Relaxed structures from a DFT study of Ga at the coincidence interface of Ru(0001) with O-terminated α-quartz SiO2(0001)

They can include metastable forms and reference structures, such as a clean host or a free molecule. Learned potentials proposed many of the starting structures, and made any amorphous part.

A periodic cell (GaRu95), relaxed in r2SCAN:
96
Lattice="10.8164 0 0 -5.4082 9.3673 0 0 0 12.787" pbc="T T T"
Ga -0.001 1.56 1.064
Ru 2.726 1.569 1.065
Ru 5.406 1.558 1.064
Ru 8.086 1.569 1.064
Ru -1.372 3.918 1.064
Ru 1.369 3.918 1.065
Ru 4.051 3.9 1.064
Ru 6.761 3.901 1.064
Ru -2.703 6.246 1.064
Ru -0.001 6.24 1.064
Ru 2.699 6.246 1.064
Ru 5.407 6.249 1.064
Ru -4.054 8.563 1.065
Ru -1.357 8.588 1.064
Ru 1.353 8.588 1.064
Ru 4.05 8.562 1.064
Ru 1.354 0.778 3.226
Ru 4.056 0.781 3.198
Ru 6.756 0.781 3.199
Ru 9.458 0.779 3.225
Ru -0.002 3.126 3.225
Ru 2.701 3.123 3.195
Ru 5.406 3.122 3.198
Ru 8.11 3.122 3.194
Ru -1.356 5.465 3.198
Ru 1.352 5.465 3.198
Ru 4.054 5.465 3.198
Ru 6.758 5.465 3.198
Ru -2.706 7.804 3.198
Ru -0.003 7.806 3.195
Ru 2.702 7.804 3.198
Ru 5.406 7.806 3.195
Ru -0.002 1.56 5.32
Ru 2.706 1.561 5.33
Ru 5.406 1.562 5.329
Ru 8.106 1.561 5.33
Ru -1.357 3.905 5.329
Ru 1.352 3.906 5.33
Ru 4.051 3.9 5.325
Ru 6.761 3.901 5.325
Ru -2.707 6.244 5.329
Ru -0.002 6.244 5.325
Ru 2.702 6.244 5.328
Ru 5.406 6.247 5.326
Ru -4.056 8.582 5.33
Ru -1.354 8.586 5.325
Ru 1.349 8.585 5.325
Ru 4.052 8.582 5.33
Ru 1.348 0.781 7.458
Ru 4.056 0.78 7.458
Ru 6.756 0.781 7.458
Ru 9.464 0.781 7.458
Ru -0.003 3.12 7.458
Ru 2.7 3.122 7.458
Ru 5.406 3.123 7.458
Ru 8.111 3.122 7.457
Ru -1.356 5.465 7.458
Ru 1.351 5.465 7.458
Ru 4.054 5.464 7.458
Ru 6.758 5.464 7.457
Ru -2.705 7.804 7.458
Ru -0.003 7.806 7.458
Ru 2.701 7.805 7.458
Ru 5.405 7.807 7.458
Ru -0.002 1.561 9.595
Ru 2.706 1.561 9.584
Ru 5.406 1.561 9.587
Ru 8.106 1.561 9.586
Ru -1.357 3.905 9.586
Ru 1.352 3.905 9.586
Ru 4.052 3.9 9.59
Ru 6.761 3.901 9.591
Ru -2.707 6.244 9.587
Ru -0.002 6.244 9.591
Ru 2.703 6.244 9.587
Ru 5.407 6.247 9.59
Ru -4.057 8.582 9.585
Ru -1.353 8.586 9.591
Ru 1.35 8.585 9.591
Ru 4.052 8.582 9.586
Ru 1.354 0.779 11.689
Ru 4.056 0.781 11.716
Ru 6.756 0.781 11.717
Ru 9.459 0.778 11.69
Ru -0.003 3.126 11.691
Ru 2.702 3.122 11.72
Ru 5.406 3.122 11.717
Ru 8.11 3.123 11.722
Ru -1.356 5.465 11.717
Ru 1.352 5.465 11.717
Ru 4.054 5.465 11.717
Ru 6.758 5.465 11.717
Ru -2.706 7.804 11.717
Ru -0.002 7.806 11.72
Ru 2.702 7.804 11.717
Ru 5.406 7.805 11.72

A periodic cell (GaRu96), relaxed in r2SCAN:
97
Lattice="10.8164 0 0 -5.4082 9.3673 0 0 0 12.787" pbc="T T T"
Ga -5.389 9.365 0.004
Ru 2.724 1.555 1.072
Ru 5.433 1.555 1.071
Ru 8.141 1.554 1.071
Ru -1.326 3.918 1.073
Ru 1.374 3.919 1.072
Ru 4.078 3.901 1.071
Ru 6.786 3.901 1.07
Ru -2.663 6.233 1.072
Ru 0.024 6.241 1.069
Ru 2.71 6.233 1.072
Ru 5.432 6.247 1.071
Ru -1.312 8.572 1.072
Ru 1.36 8.571 1.071
Ru 0.028 1.809 1.289
Ru -3.814 8.46 1.287
Ru 3.86 8.455 1.29
Ru 1.399 0.791 3.245
Ru 4.085 0.78 3.207
Ru 6.779 0.78 3.208
Ru 9.466 0.791 3.245
Ru 2.733 3.123 3.207
Ru 5.431 3.12 3.184
Ru 8.13 3.122 3.207
Ru -1.326 5.463 3.217
Ru 1.372 5.463 3.218
Ru 4.079 5.455 3.207
Ru 6.784 5.455 3.206
Ru 0.024 7.8 3.218
Ru 5.432 7.777 3.245
Ru 0.023 3.179 3.306
Ru -2.629 7.772 3.304
Ru 2.673 7.772 3.306
Ru 0.024 1.559 5.349
Ru 2.737 1.563 5.33
Ru 5.433 1.564 5.331
Ru 8.128 1.563 5.329
Ru -1.341 3.909 5.343
Ru 1.388 3.909 5.343
Ru 4.085 3.897 5.332
Ru 6.779 3.897 5.331
Ru -2.678 6.225 5.343
Ru 0.023 6.241 5.346
Ru 2.726 6.226 5.343
Ru 5.433 6.231 5.329
Ru -4.031 8.582 5.349
Ru -1.314 8.588 5.343
Ru 1.361 8.588 5.344
Ru 4.078 8.582 5.348
Ru 1.377 0.778 7.447
Ru 9.486 0.778 7.447
Ru 5.433 3.119 7.45
Ru 5.431 7.801 7.446
Ru 4.094 0.772 7.451
Ru 6.768 0.772 7.452
Ru 0.023 3.13 7.467
Ru 2.73 3.134 7.453
Ru 8.133 3.135 7.452
Ru -1.323 5.463 7.465
Ru 1.37 5.463 7.464
Ru 4.067 5.451 7.453
Ru 6.796 5.451 7.452
Ru -2.672 7.797 7.466
Ru 0.023 7.797 7.464
Ru 2.719 7.798 7.465
Ru 2.781 1.587 9.491
Ru 8.082 1.59 9.489
Ru 5.433 6.181 9.49
Ru 4.057 8.569 9.55
Ru 0.025 1.584 9.551
Ru 5.431 1.561 9.577
Ru -1.329 3.905 9.59
Ru 1.376 3.905 9.588
Ru 4.083 3.897 9.578
Ru 6.782 3.898 9.578
Ru -2.674 6.238 9.589
Ru 0.024 6.24 9.611
Ru 2.722 6.238 9.588
Ru -4.01 8.57 9.551
Ru -1.323 8.58 9.588
Ru 1.371 8.58 9.589
Ru 1.594 0.902 11.509
Ru 9.267 0.902 11.504
Ru 5.431 7.551 11.507
Ru 4.096 0.789 11.724
Ru 6.767 0.789 11.724
Ru 0.023 3.113 11.725
Ru 2.746 3.127 11.724
Ru 5.431 3.119 11.726
Ru 8.118 3.128 11.724
Ru 4.082 5.442 11.723
Ru 6.781 5.442 11.723
Ru -1.33 5.459 11.726
Ru 1.377 5.459 11.724
Ru -2.685 7.805 11.724
Ru 0.023 7.805 11.724
Ru 2.732 7.805 11.724

A periodic cell (GaO48Ru90Si20), relaxed in r2SCAN with the first 25 atoms held:
159
Lattice="9.4652 2.342 0 -6.7608 7.0261 0 0.3336 -0.0335 25.4261" pbc="T T T"
Si 2.09 1.326 21.896
Si 6.592 3.058 21.914
Si 3.557 6.033 21.892
Si -1.089 5.077 21.99
O 6.552 4.449 22.728
O 3.452 4.636 22.679
O 1.813 2.608 22.83
O -4.709 7.048 22.891
O 6.249 1.89 23.028
O -1.665 6.231 23.013
O 3.222 7.204 22.991
O -0.812 3.856 23.058
Ru -3.401 7.061 24.588
Ru -0.599 7.055 24.646
Ru 7.449 2.318 24.739
Ru -0.624 2.4 24.715
Ru 2.076 2.408 24.726
Ru 4.856 2.367 24.683
Ru -1.95 4.682 24.677
Ru 0.694 4.678 24.705
Ru 3.458 4.68 24.659
Ru 6.185 4.686 24.655
Ru 2.101 7.044 24.679
Ru -5.979 7.071 24.673
Ru 4.692 7.06 24.674
Ru 1.762 0.832 1.286
Ru -2.32 3.176 1.303
Ru 0.401 3.172 1.322
Ru 3.114 3.177 1.303
Ru 5.805 3.199 1.317
Ru 8.522 3.174 1.297
Ru -3.662 5.536 1.265
Ru -0.963 5.539 1.286
Ru 1.751 5.515 1.279
Ru 4.46 5.523 1.28
Ru -2.303 7.857 1.279
Ru 0.397 7.861 1.328
Ru 3.085 7.868 1.31
Ru -0.956 2.395 3.442
Ru 1.76 2.398 3.449
Ru 4.449 2.397 3.428
Ru 7.164 2.407 3.448
Ru -2.32 4.745 3.419
Ru 0.405 4.746 3.422
Ru 3.102 4.742 3.436
Ru 5.796 4.749 3.433
Ru -6.362 7.09 3.434
Ru -3.653 7.085 3.427
Ru -0.958 7.085 3.435
Ru 1.749 7.074 3.435
Ru 4.457 7.08 3.425
Ru 1.756 0.83 5.575
Ru -2.314 3.178 5.567
Ru 0.397 3.178 5.573
Ru 3.105 3.18 5.573
Ru 5.804 3.178 5.585
Ru 8.512 3.174 5.581
Ru -3.661 5.519 5.568
Ru -0.958 5.522 5.569
Ru 1.749 5.515 5.587
Ru 4.455 5.524 5.573
Ru -2.306 7.861 5.583
Ru 0.395 7.858 5.571
Ru 3.102 7.853 5.582
Ru -0.965 2.388 7.693
Ru 1.75 2.389 7.706
Ru 4.463 2.385 7.706
Ru 7.158 2.398 7.719
Ru -2.298 4.735 7.716
Ru 0.391 4.745 7.693
Ru 3.108 4.745 7.715
Ru 5.798 4.726 7.726
Ru -6.363 7.075 7.692
Ru -3.636 7.073 7.707
Ru -0.97 7.084 7.721
Ru 1.744 7.074 7.714
Ru 4.463 7.067 7.722
Ru 1.789 0.801 9.783
Ru -2.307 3.161 9.83
Ru 0.389 3.165 9.77
Ru 3.113 3.183 9.794
Ru 8.521 3.19 9.831
Ru 1.768 5.496 9.849
Ru 3.104 7.834 9.807
Ru 5.8 3.145 9.889
Ru -3.65 5.533 9.866
Ru -0.959 5.539 9.864
Ru 4.443 5.487 9.883
Ru -2.323 7.85 9.907
Ru 0.374 7.849 9.853
Ru 0.431 4.695 11.837
Ru -6.407 7.023 11.822
Ru 1.722 7.105 11.845
Ga 1.724 2.272 11.908
Ru -0.927 2.401 11.892
Ru 7.251 2.424 11.895
Ru 4.408 2.508 11.94
Ru -2.31 4.659 11.867
Ru 5.865 4.771 11.912
Ru 4.428 7.121 11.863
Ru 3.007 4.693 12.014
Ru -0.851 7.004 12.03
Ru -3.701 6.973 12.073
O -2.208 7.992 13.39
O 8.9 2.154 13.602
O -3.056 3.676 13.558
O 1.541 4.628 13.62
O -4.57 5.775 13.712
O 0.444 6.983 13.662
O 3.978 3.383 13.779
O -0.887 2.37 13.87
Si -0.341 1.063 14.63
Si 4.506 2.127 14.64
Si -3.747 4.693 14.623
Si 1.031 5.807 14.628
O 1.204 1.325 15.059
O 5.978 2.494 15.161
O -2.607 5.429 15.498
O 2.23 6.456 15.479
O -0.021 5.149 15.648
O 4.806 6.159 15.619
O 3.627 1.587 15.871
O 8.396 2.975 16.012
Si 2.102 1.366 16.395
Si 6.912 2.575 16.477
Si -1.387 5.021 16.481
Si 3.443 6.081 16.468
O -1.555 3.519 17.045
O 3.247 4.595 17.061
O -4.784 7.019 17.22
O 0.086 8.15 17.161
O 1.679 2.567 17.395
O 6.453 3.707 17.538
O -1.374 6.034 17.735
O 3.478 7.093 17.711
Si -2.241 2.626 18.208
Si 2.372 3.804 18.168
Si -0.732 7.387 18.322
Si -5.472 6.12 18.375
O 1.24 4.748 18.842
O 4.824 1.258 18.885
O 6.103 5.833 18.973
O 2.675 9.14 19.017
O -1.117 2.14 19.266
O 3.311 3.312 19.373
O -4.345 5.841 19.509
O 0.32 7.094 19.508
Si 4.299 2.242 20.047
Si -0.423 0.925 20.078
Si 1.149 5.827 20.052
Si -3.569 4.572 20.151
O 2.617 6.209 20.579
O 0.961 1.382 20.747
O 5.525 3.04 20.709
O -2.119 4.941 20.765
O 3.536 1.378 21.174
O 8.042 2.753 21.242
O 0.366 5.304 21.359
O 5.048 6.313 21.363

A periodic cell (GaO48Ru90Si20), relaxed in r2SCAN with the first 25 atoms held:
159
Lattice="9.4652 2.342 0 -6.7608 7.0261 0 0.3336 -0.0335 25.4261" pbc="T T T"
Si 2.09 1.326 21.896
Si 6.592 3.058 21.914
Si 3.557 6.033 21.892
Si -1.089 5.077 21.99
O 6.552 4.449 22.728
O 3.452 4.636 22.679
O 1.813 2.608 22.83
O -4.709 7.048 22.891
O 6.249 1.89 23.028
O -1.665 6.231 23.013
O 3.222 7.204 22.991
O -0.812 3.856 23.058
Ru -3.401 7.061 24.588
Ru -0.599 7.055 24.646
Ru 7.449 2.318 24.739
Ru -0.624 2.4 24.715
Ru 2.076 2.408 24.726
Ru 4.856 2.367 24.683
Ru -1.95 4.682 24.677
Ru 0.694 4.678 24.705
Ru 3.458 4.68 24.659
Ru 6.185 4.686 24.655
Ru 2.101 7.044 24.679
Ru -5.979 7.071 24.673
Ru 4.692 7.06 24.674
Ru 1.757 0.832 1.289
Ru -2.325 3.176 1.302
Ru 0.394 3.175 1.325
Ru 3.109 3.178 1.306
Ru 5.8 3.2 1.312
Ru 8.514 3.174 1.296
Ru -3.667 5.538 1.264
Ru -0.969 5.54 1.285
Ru 1.746 5.518 1.28
Ru 4.455 5.525 1.279
Ru -2.307 7.857 1.278
Ru 0.392 7.863 1.325
Ru 3.079 7.871 1.311
Ru -0.972 2.4 3.442
Ru 1.748 2.4 3.431
Ru 4.438 2.398 3.429
Ru -2.332 4.746 3.421
Ru 3.091 4.746 3.435
Ru 0.39 4.751 3.425
Ru 5.785 4.753 3.428
Ru -6.373 7.092 3.434
Ru -3.665 7.087 3.432
Ru -0.97 7.089 3.428
Ru 1.737 7.08 3.43
Ru 4.445 7.084 3.427
Ru 7.15 2.408 3.462
Ru 1.739 0.838 5.576
Ru -2.331 3.183 5.58
Ru 0.381 3.184 5.569
Ru 3.081 3.183 5.57
Ru 5.78 3.181 5.579
Ru 8.494 3.18 5.568
Ru -3.683 5.527 5.57
Ru -0.977 5.521 5.568
Ru 1.731 5.519 5.572
Ru 4.43 5.532 5.571
Ru -2.328 7.865 5.583
Ru 0.375 7.861 5.569
Ru 3.083 7.865 5.593
Ru -0.984 2.406 7.691
Ru 1.723 2.392 7.719
Ru 4.415 2.384 7.713
Ru 7.127 2.399 7.711
Ru -2.327 4.737 7.714
Ru 0.359 4.743 7.715
Ru 3.08 4.741 7.724
Ru 5.772 4.747 7.691
Ru -6.373 7.086 7.695
Ru -3.677 7.092 7.732
Ru -0.998 7.085 7.691
Ru 1.726 7.087 7.697
Ru 4.427 7.082 7.722
Ru -2.342 3.15 9.835
Ru 0.344 3.16 9.826
Ru 5.748 3.17 9.795
Ru 8.478 3.183 9.778
Ru 1.722 5.516 9.829
Ru 0.341 7.852 9.788
Ru 3.06 7.863 9.824
Ru 1.748 0.821 9.883
Ru 3.09 3.193 9.865
Ru -3.685 5.537 9.862
Ru 4.405 5.515 9.858
Ru -1.001 5.556 9.861
Ru -2.34 7.86 9.911
Ru 0.36 4.685 11.818
Ru 1.661 7.093 11.847
Ru -0.963 2.373 11.897
Ru 1.708 2.413 11.86
Ga 7.069 2.475 11.92
Ru -2.316 4.64 11.868
Ru 2.969 4.751 11.929
Ru 5.758 4.808 11.912
Ru -6.447 7.033 11.852
Ru 4.416 7.119 11.862
Ru 4.405 2.512 11.971
Ru -0.879 7.078 12.023
Ru -3.78 6.983 12.07
O -2.29 7.95 13.406
O -3.025 3.586 13.563
O 1.513 4.493 13.559
O -4.466 5.721 13.698
O 0.496 6.902 13.664
O 2.601 9.129 13.738
O 3.938 3.323 13.831
O -0.791 2.302 13.852
Si -3.655 4.648 14.624
Si 1.1 5.702 14.595
Si -0.173 1.064 14.678
Si 4.525 2.081 14.667
O 6.039 2.433 15.103
O 1.309 1.497 15.162
O -2.473 5.397 15.428
O 2.372 6.319 15.357
O 0.098 5.11 15.702
O 4.927 6.171 15.693
O 3.735 1.563 15.971
O 8.461 2.964 16.002
Si 6.963 2.573 16.43
Si 2.201 1.39 16.489
Si -1.304 5.017 16.482
Si 3.515 6.052 16.455
O -1.499 3.53 17.069
O 3.319 4.59 17.105
O -4.761 7.006 17.231
O 0.122 8.174 17.17
O 1.778 2.55 17.528
O 6.478 3.728 17.459
O -1.352 6.064 17.707
O 3.438 7.11 17.66
Si -2.224 2.617 18.189
Si 2.427 3.845 18.23
Si -0.731 7.421 18.312
Si -5.477 6.103 18.365
O 1.265 4.795 18.84
O 4.808 1.288 18.863
O 6.112 5.809 18.962
O 2.681 9.122 19.028
O -1.125 2.109 19.261
O 3.342 3.39 19.466
O -4.352 5.803 19.495
O 0.292 7.119 19.523
Si -0.42 0.91 20.083
Si 4.304 2.251 20.057
Si -3.565 4.546 20.143
Si 1.142 5.862 20.058
O 2.608 6.246 20.59
O 0.965 1.38 20.744
O 5.553 3.023 20.698
O -2.12 4.927 20.766
O 3.539 1.373 21.173
O 8.054 2.753 21.262
O 0.363 5.312 21.357
O 5.049 6.289 21.355

A periodic cell (GaO48Ru90Si20), relaxed in r2SCAN with the first 25 atoms held:
159
Lattice="9.4652 2.342 0 -6.7608 7.0261 0 0.3336 -0.0335 25.4261" pbc="T T T"
Si 2.09 1.326 21.896
Si 6.592 3.058 21.914
Si 3.557 6.033 21.892
Si -1.089 5.077 21.99
O 6.552 4.449 22.728
O 3.452 4.636 22.679
O 1.813 2.608 22.83
O -4.709 7.048 22.891
O 6.249 1.89 23.028
O -1.665 6.231 23.013
O 3.222 7.204 22.991
O -0.812 3.856 23.058
Ru -3.401 7.061 24.588
Ru -0.599 7.055 24.646
Ru 7.449 2.318 24.739
Ru -0.624 2.4 24.715
Ru 2.076 2.408 24.726
Ru 4.856 2.367 24.683
Ru -1.95 4.682 24.677
Ru 0.694 4.678 24.705
Ru 3.458 4.68 24.659
Ru 6.185 4.686 24.655
Ru 2.101 7.044 24.679
Ru -5.979 7.071 24.673
Ru 4.692 7.06 24.674
Ru 1.766 0.837 1.289
Ru -2.316 3.183 1.303
Ru 0.404 3.18 1.325
Ru 3.119 3.183 1.304
Ru 5.808 3.205 1.312
Ru 8.525 3.179 1.296
Ru -3.66 5.543 1.263
Ru -0.958 5.545 1.287
Ru 1.754 5.524 1.28
Ru 4.464 5.528 1.28
Ru -2.299 7.863 1.275
Ru 0.401 7.867 1.329
Ru 3.089 7.876 1.31
Ru -0.948 2.412 3.445
Ru 1.77 2.41 3.43
Ru 4.46 2.411 3.447
Ru 7.171 2.42 3.443
Ru -2.312 4.76 3.419
Ru 0.412 4.763 3.426
Ru 3.113 4.756 3.435
Ru 5.802 4.763 3.43
Ru -6.351 7.105 3.441
Ru -3.645 7.1 3.427
Ru -0.95 7.101 3.43
Ru 1.756 7.091 3.436
Ru 4.466 7.096 3.428
Ru 1.775 0.858 5.59
Ru -2.293 3.207 5.564
Ru 0.414 3.202 5.57
Ru 3.119 3.201 5.575
Ru 5.816 3.201 5.583
Ru 8.531 3.199 5.564
Ru -3.65 5.548 5.571
Ru -0.939 5.545 5.569
Ru 1.764 5.542 5.572
Ru 4.469 5.548 5.583
Ru -2.293 7.884 5.577
Ru 0.406 7.883 5.582
Ru 3.119 7.884 5.586
Ru 0.436 0.092 7.717
Ru -0.932 2.427 7.703
Ru 1.771 2.42 7.705
Ru 4.47 2.42 7.742
Ru 7.18 2.421 7.689
Ru -2.278 4.773 7.706
Ru 0.404 4.77 7.71
Ru 3.13 4.772 7.707
Ru 5.823 4.772 7.688
Ru -3.634 7.112 7.73
Ru -0.945 7.112 7.709
Ru 1.755 7.115 7.713
Ru 4.479 7.099 7.725
Ru -2.278 3.197 9.811
Ru 0.419 3.183 9.829
Ru 5.846 3.206 9.803
Ru 8.536 3.205 9.808
Ru 1.779 5.548 9.819
Ru 3.117 7.873 9.809
Ru 1.822 0.856 9.886
Ru 3.123 3.22 9.851
Ru 4.466 5.513 9.857
Ru -3.637 5.567 9.863
Ru -0.945 5.585 9.879
Ru -2.31 7.886 9.897
Ru 0.375 7.892 9.851
Ru 0.375 0.042 11.815
Ru 0.466 4.732 11.817
Ru 1.702 7.108 11.834
Ru 4.447 7.123 11.844
Ru -0.894 2.409 11.852
Ru 1.787 2.431 11.906
Ru 7.291 2.447 11.89
Ga 4.643 2.554 11.928
Ru -2.301 4.667 11.867
Ru 3.024 4.834 11.945
Ru 5.879 4.85 11.894
Ru -3.709 6.937 12.111
Ru -0.868 7.058 12.07
O 3.523 2.667 13.503
O 8.812 2.186 13.551
O -3.041 3.651 13.583
O 1.616 4.604 13.604
O 0.502 6.951 13.64
O -2.23 7.398 13.619
O -4.636 5.702 13.712
O -0.78 2.436 13.804
Si -0.445 1.079 14.6
Si 4.295 1.705 14.577
Si -3.844 4.602 14.635
Si 0.981 5.731 14.616
O 1.061 1.241 15.15
O 5.645 2.47 15.063
O -0.188 5.053 15.486
O 4.641 6.016 15.52
O -2.793 5.303 15.632
O 2.071 6.37 15.611
O 3.498 1.346 15.923
O 8.108 3.021 15.863
Si 6.645 2.572 16.343
Si 1.979 1.208 16.463
Si -1.461 4.919 16.461
Si 3.353 5.935 16.482
O -1.573 3.416 17.039
O 3.145 4.425 17.005
O -0.091 8.142 17.029
O -4.96 6.835 17.213
O 1.629 2.393 17.507
O 6.272 3.687 17.463
O -1.344 5.936 17.706
O 3.48 6.876 17.778
Si 2.343 3.671 18.191
Si 7.176 4.843 18.17
Si -0.738 7.32 18.256
Si 3.949 8.276 18.421
O 4.835 1.131 18.937
O 1.24 4.625 18.895
O 6.13 5.717 19.023
O 2.67 8.938 19.138
O -1.146 1.923 19.155
O 3.359 3.242 19.351
O 0.413 7.046 19.351
O -4.306 5.743 19.478
Si 1.166 5.792 20.023
Si -0.415 0.82 20.085
Si 4.328 2.176 20.05
Si -3.542 4.493 20.159
O 2.63 6.175 20.567
O 0.966 1.353 20.726
O 5.556 2.997 20.686
O -2.1 4.891 20.762
O 3.547 1.365 21.2
O 8.06 2.743 21.292
O 0.348 5.375 21.349
O 5.057 6.298 21.386

A periodic cell (GaO48Ru91Si20), relaxed in r2SCAN with the first 25 atoms held:
160
Lattice="9.4652 2.342 0 -6.7608 7.0261 0 0.3336 -0.0335 25.4261" pbc="T T T"
Si 2.09 1.326 21.896
Si 6.592 3.058 21.914
Si 3.557 6.033 21.892
Si -1.089 5.077 21.99
O 6.552 4.449 22.728
O 3.452 4.636 22.679
O 1.813 2.608 22.83
O -4.709 7.048 22.891
O 6.249 1.89 23.028
O -1.665 6.231 23.013
O 3.222 7.204 22.991
O -0.812 3.856 23.058
Ru -3.401 7.061 24.588
Ru -0.599 7.055 24.646
Ru 7.449 2.318 24.739
Ru -0.624 2.4 24.715
Ru 2.076 2.408 24.726
Ru 4.856 2.367 24.683
Ru -1.95 4.682 24.677
Ru 0.694 4.678 24.705
Ru 3.458 4.68 24.659
Ru 6.185 4.686 24.655
Ru 2.101 7.044 24.679
Ru -5.979 7.071 24.673
Ru 4.692 7.06 24.674
Ru 1.779 0.84 1.283
Ru -2.303 3.186 1.297
Ru 0.417 3.184 1.318
Ru 3.13 3.186 1.297
Ru 5.823 3.21 1.311
Ru 8.538 3.183 1.288
Ru -3.646 5.545 1.258
Ru -0.945 5.548 1.28
Ru 1.765 5.526 1.271
Ru 4.477 5.532 1.273
Ru -2.283 7.867 1.276
Ru 0.416 7.871 1.322
Ru 3.104 7.88 1.303
Ru -0.92 2.419 3.431
Ru 1.798 2.42 3.419
Ru 4.488 2.42 3.417
Ru 7.205 2.43 3.433
Ru -2.279 4.769 3.409
Ru 0.443 4.768 3.414
Ru 3.142 4.765 3.423
Ru 5.834 4.774 3.421
Ru -6.325 7.114 3.425
Ru -3.615 7.106 3.411
Ru -0.92 7.107 3.42
Ru 1.787 7.098 3.419
Ru 4.496 7.104 3.413
Ru -2.244 3.215 5.55
Ru 3.167 3.216 5.549
Ru -0.894 5.557 5.55
Ru 4.515 5.559 5.547
Ru 1.817 0.872 5.555
Ru 0.46 3.215 5.551
Ru 5.867 3.216 5.56
Ru 8.577 3.214 5.551
Ru -3.598 5.56 5.551
Ru 1.813 5.556 5.552
Ru -2.245 7.898 5.554
Ru 0.462 7.899 5.553
Ru 3.166 7.899 5.555
Ru 0.495 0.107 7.693
Ru 1.831 2.443 7.678
Ru 4.55 2.442 7.691
Ru 7.24 2.449 7.693
Ru -0.859 2.45 7.686
Ru -2.22 4.784 7.686
Ru 0.482 4.781 7.678
Ru 3.197 4.794 7.689
Ru 5.883 4.789 7.676
Ru -3.571 7.131 7.68
Ru -0.869 7.138 7.678
Ru 1.841 7.133 7.677
Ru 4.541 7.121 7.686
Ru 1.868 0.894 9.821
Ru -2.206 3.205 9.782
Ru 0.496 3.217 9.827
Ru 3.208 3.234 9.799
Ru 5.915 3.233 9.833
Ru 8.618 3.251 9.813
Ru -3.561 5.582 9.804
Ru -0.851 5.58 9.79
Ru 1.853 5.572 9.797
Ru 4.565 5.574 9.846
Ru -2.186 7.92 9.837
Ru 0.51 7.925 9.807
Ru 3.222 7.914 9.809
Ru 0.471 0.096 11.82
Ru 7.333 2.439 11.848
Ru 4.537 2.489 11.838
Ru -2.159 4.804 11.77
Ru 0.522 4.801 11.823
Ru 3.17 4.795 11.847
Ru 1.88 7.123 11.818
Ru -0.856 2.477 11.895
Ru 1.93 2.458 11.861
Ru 5.936 4.825 11.893
Ru -0.78 7.145 11.864
Ru -3.51 7.162 11.877
Ru 4.597 7.171 11.872
O 1.568 5.239 13.54
O 1.995 9.056 13.492
O 3.276 2.864 13.573
O -0.905 2.304 13.851
O 5.881 4.93 13.869
Ga -2.036 5.93 13.912
O 4.599 7.287 13.856
O -3.124 7.418 14.065
O -0.393 6.821 14.277
Si -0.642 0.906 14.601
Si 3.859 1.873 14.733
Si 5.405 6.198 14.712
Si 0.786 5.833 14.836
O 5.322 2.415 15.155
O 0.807 1.046 15.288
O -2.689 4.741 15.354
O -0.05 4.694 15.684
O 7.825 2.804 15.776
O 1.941 6.469 15.774
O 4.544 5.7 15.975
O 3.124 1.752 16.16
Si 6.391 2.415 16.365
Si -1.451 4.547 16.477
Si 1.693 1.164 16.609
Si 3.119 5.861 16.718
O -0.359 7.961 17
O -1.656 3.099 17.088
O 2.614 4.428 17.229
O -4.953 6.736 17.274
O 6.157 3.466 17.591
O -1.571 5.717 17.583
O 1.218 2.234 17.732
O 3.389 6.817 17.966
Si -0.762 6.991 18.21
Si 7.036 4.644 18.274
Si 2.181 3.376 18.369
Si 3.93 8.22 18.51
O 0.595 6.509 18.924
O 3.523 2.777 19.011
O 6.043 5.649 19.039
O 2.649 8.914 19.193
O -1.285 1.833 19.298
O -1.673 7.733 19.29
O 1.316 4.095 19.523
O -4.296 5.71 19.536
Si 4.437 1.97 20.048
Si 1.216 5.597 20.092
Si -0.43 0.775 20.159
Si -3.534 4.441 20.183
O 2.647 6.153 20.564
O 0.965 1.334 20.733
O 5.571 2.955 20.657
O -2.057 4.795 20.739
O 3.555 1.366 21.24
O 8.082 2.677 21.384
O 0.304 5.607 21.412
O 5.074 6.289 21.43
